{"formula": "GeBiTe3", "sg": "P-31m", "xc": "r2SCAN+D3(BJ)", "energy of formation [eV per atom]": -0.19}
{"formula": "La-Zn-Ga compound La3Zn2Ga", "sg": "P4/mmm", "case": "+0.75% isotropic strain within the (100) plane", "xc": "r2SCAN+SOC", "volume [Å³ per atom]": 26.8}
{"formula": "TaSnS3Te", "sg": "P3m1", "xc": "rVV10", "volume [Å³ per atom]": 23.9}
{"formula": "KNaCdSnS4", "sg": "I-4", "xc": "HSE06", "volume [Å³ per atom]": 27.4}